At the DFT (LDA) level, Pb3Si3C4Ge2 (Cm) shows a calculated band gap of 0.00 eV.

According to HSE03+SOC, the (11-20) facet of GaAl3N3As (P3m1, No. 156) (8.2 Å slab) (remark: doubtful: it includes the strain energy of another functional's geometry) has a surface energy of 0.56 J/m2.

According to DFT-r2SCAN, a neutral germanium antisite on the lead site in Li2PbGeS3Se (Cm, No. 8) (supercell size: 32 atoms) has a mean outward shift of the defect site's first shell of neighbours of -0.026 Å and a largest shift of a host atom of 0.404 Å.

According to PBEsol+DMFT, a fluorine substitutional on nitrogen in Ti4N (Pm-3m, No. 221) (25% F-doped) has a largest lasting moment of a d shell in the paramagnet of 0.257 μB and a largest instantaneous moment of a d shell of 1.703 μB.

According to DFT-r2SCAN, a neutral In-on-Pd antisite in PdIn2 (I4/mcm) (24-atom cell) has a density of states within about 0.4 eV of the Fermi level of 0.393 states/eV per atom.

At the r2SCAN+SOC level, the (001) facet of TaV2Si6 (C222, No. 21) (19.2 Å slab) shows a density of states within about 0.2 eV of the Fermi level of 0.493 states/eV per atom.

According to DFT-HSE06, Y2CoZn (Fm-3m) has a calculated band gap of 0.00 eV.

At the DFT-HSE06 level, a silver substitutional on nickel in Ta2NiAl3 (R-3m, No. 166) (substitution level 1/4) shows a density of states within about 0.4 eV of the Fermi level of 0.335 states/eV per atom.

At the WC level, ordered Mg0.5Hg0.5Te0.25Se0.75 (Pm, No. 6) shows an energy of formation of -0.68 eV/atom.

According to DFT-r2SCAN, a neutral Cu vacancy (next to 8 Cu and 4 Ni) in Co2Ni3Cu2 (I4mm) (35-atom cell) has a density of states within about 0.4 eV of the Fermi level of 0.815 states/eV per atom, a spin polarisation near the Fermi level of -64.05 %, a net spin moment of the cell of 28.38 μB and a largest spin moment on one atom of 1.982 μB.

According to PET-OMAD-S (machine-learned potential), Cu3SbS4 (P-43m, No. 215) has a bulk modulus of 76 GPa.

According to BEEF-vdW, a sodium substitutional on tin in IrSn (P-3m1, No. 164) (substitution level 1/18) has a density of states within about 0.4 eV of the Fermi level of 0.435 states/eV per atom.

At the DFT-r2SCAN level, Ti6O (C2/m, No. 12) shows a lattice constant a of 5.109 Å, a lattice constant b of 8.848 Å and a lattice constant c of 4.736 Å.

According to SCAN, a neutral Pd-on-Ag antisite in PdAg2F6 (P-31m) (27-atom cell, from the pure elements) (remark: doubtful: it includes the strain energy of another functional's geometry) has a defect formation energy of 0.75 eV.

At the BEEF-vdW level, a sheet of ScPoBr (Pmmn) (2 layers) shows an ionization energy of 5.08 eV.

According to r2SCAN+rVV10, the (11-20) facet of Ta2MoN3 (P-6m2, No. 187) (8.7 Å slab) has a density of states within about 0.2 eV of the Fermi level of 0.386 states/eV per atom.

According to DFT-r2SCAN, a neutral vacancy on the selenium sublattice (site 2 of 3) in ordered Pb2SnS1.5Se1.5 (Pmm2, No. 25) (supercell size: 24 atoms) has a mean outward shift of the defect site's first shell of neighbours of -0.147 Å and a largest shift of a host atom of 0.380 Å.

At the DFT-PBEsol level, the (010) facet of CdHg4ZnS6 (Cm, No. 8) (12.2 Å slab) shows a surface energy of 0.25 J/m2.

At the DFT-PBEsol level, a neutral tantalum antisite on the ruthenium site in TaRu3B (Pm-3m, No. 221) (35-atom supercell, referenced to the pure elements) shows a defect formation energy of 1.56 eV.

According to DFT-PBEsol, Rb4IrO4 (I4/m, No. 87) (remark: not the ground state) has a net moment of 0.33 μB/atom.

According to DFT-HSE06, the (100) facet of ordered Cd0.6Zn0.4Se0.4Te0.6 (Imm2, No. 44) (8.7 Å slab) has a calculated smallest direct gap of 2.115 eV.

At the DFT-HSE06 level, a neutral silver antisite on the scandium site in Sc2AgGa (Fm-3m, No. 225) (32-atom supercell, referenced to the pure elements) (remark: doubtful: it includes the strain energy of another functional's geometry) shows a defect formation energy of 1.15 eV.

According to DFT-PBEsol, the (100) facet of Sc3SeS2 (Immm, No. 71) (5.5 Å slab) has a density of states within about 0.2 eV of the Fermi level of 0.589 states/eV per atom.

At the DFT-PBEsol level, Zn3Al5 (R-3m, No. 166) shows an energy of formation of 0.03 eV/atom.